{"compound": "polar orthorhombic Hf0.5Zr0.5O2 (space group 29) with a cation-site Si fraction of 6.25%", "system": "epitaxial constraint: polar phase (001), biaxial strain +1%, orientation of lowest energy for this phase, 1 SQS, Hf15Zr15Si2O64", "method": "r2SCAN", "remark": "not checked against measurements", "relative energy ΔE (vs. monoclinic film) [meV per formula unit]": 50.6}